With MACE-MPA-0 (machine-learned potential), we obtain for monoclinic Zn2Ge2TeSe (space group Pm) (remark: doubtful: it relaxed to a cell whose proportions differ from the given one's by over 8%) an enthalpy of mixing ΔH_mix from the P3m1 end members ZnGeTe and ZnGeSe of -4.012 meV atom⁻¹.